Simulation summary

- BiFeO3 (R-3c): r2SCAN+U shifted to the HSE06 gap calculated onset above band gap 0.11 eV, onset of direct absorption at 10 per μm 3.31 eV, direct absorption at 589 nm 0.00 per μm, efficiency of an ideal solar cell 0.5 μm thick by direct absorption 7.4 %
- EuK<sub>2</sub>SiSe<sub>5</sub> (#14): r2SCAN+rVV10 electrons per atom (filled shells, K 3p) 6.0, band centre from the valence band top (filled shells, K 3p) -15.40 eV, electrons per atom (filled shells, Eu 5d) 1.4, electrons per atom (filled shells, Eu 4f) 6.9, band centre from the valence band top (filled shells, Eu 4f) -0.10 eV, electrons per atom (filled shells, Si 3p) 2.3
- C<sub>2</sub>H<sub>5</sub>F<sub>6</sub>N<sub>2</sub>Sb (#14): r2SCAN+rVV10 field gradient Vzz (Sb) -0.88 ×10²¹ V/m², field gradient's asymmetry (Sb) 0.83, quadrupole coupling size (Sb) 11.6 MHz, highest NQR line (Sb) 3.15 MHz
- AgRhMg (#156): r2SCAN absorption of a small sphere in water (400 to 700 nm) 18 μm²/μm³, absorption of a small sphere in water (700 to 1350 nm) 5.5 μm²/μm³
- Tl2Ba2CaCu2O8 (I4/mmm): HSE06 calculated band gap 0.00 eV
- LiHI<sub>3</sub> (#2): r2SCAN+rVV10 mean Bader basin volume (Li) 4.3 Å³, mean Bader basin volume (H) 6.8 Å³, mean Bader basin volume (I) 47.4 Å³
- Ac3Al2RhO9 (P-3m1): r2SCAN shifted to the HSE06 gap onset of direct absorption at 1 per μm 3.83 eV, calculated onset above band gap 0.16 eV, onset of direct absorption at 10 per μm 5.71 eV, direct absorption at 589 nm 0.00 per μm, efficiency of an ideal solar cell 0.5 μm thick by direct absorption 0.3 %
- Tl2Pb3Br8 (C2/m): r2SCAN+rVV10 formation energy -0.97 eV/atom
- Cs2LiAgCl4 (P4mm): r2SCAN+rVV10 field gradient Vzz (Li) -0.03 ×10²¹ V/m², field gradient's asymmetry (Li) 0.00, quadrupole coupling size (Li) 0.029 MHz, highest NQR line (Li) 0.014 MHz, field gradient Vzz (Ag) -2.20 ×10²¹ V/m², field gradient's asymmetry (Ag) 0.00
- Bi<sub>2</sub>Ag<sub>2</sub>O<sub>2</sub>SeS (#99): HSE06 calculated band gap 1.21 eV
- Ga<sub>5</sub>ZnBa<sub>2</sub> (#63): r2SCAN mean Bader basin volume (Ba) 28.0 Å³, mean Bader basin volume (Zn) 25.7 Å³, mean Bader basin volume (Ga) 24.3 Å³
- Pt<sub>2</sub>RhMg<sub>3</sub>Y<sub>3</sub> (#189): r2SCAN field gradient Vzz (Y) 2.67 ×10²¹ V/m², field gradient's asymmetry (Y) 0.01, field gradient Vzz (Mg) -0.67 ×10²¹ V/m², field gradient's asymmetry (Mg) 0.81, quadrupole coupling size (Mg) 3.22 MHz, highest NQR line (Mg) 0.879 MHz
- Fe4Ni3Pt4 (Immm): r2SCAN plasma frequency 5.21 eV, rms Fermi velocity 4.57 ×10⁵ m/s, resistivity times mean free path 10.7 ×10⁻¹⁶ Ω m², lowest plasma frequency 4.04 eV, highest plasma frequency 6.34 eV, resistivity times mean free path along best axis 6.42 ×10⁻¹⁶ Ω m²
- Cu<sub>2</sub>Ca<sub>4</sub>BaN<sub>4</sub> (#130): r2SCAN shifted to the HSE06 gap refractive index at long wavelengths 2.48, electronic permittivity 6.17, refractive index at 589 nm 2.86, birefringence at long wavelengths 0.191, birefringence at 589 nm 0.544, onset of direct absorption at 1 per μm 1.52 eV
- Mg<sub>17</sub>Y<sub>2</sub> (#166): r2SCAN resistivity times mean free path along worst axis 26.8 ×10⁻¹⁶ Ω m²
- ScCo<sub>2</sub>La<sub>3</sub>O<sub>9</sub> (#164): r2SCAN+U electrons per atom (filled shells, La 5d) 1.1, band centre from the valence band top (filled shells, La 5d) -2.83 eV, electrons per atom (filled shells, La 4f) 0.2, band centre from the valence band top (filled shells, La 4f) -1.82 eV, electrons per atom (filled shells, Co 3d) 7.1, band centre from the valence band top (filled shells, Co 3d) -2.13 eV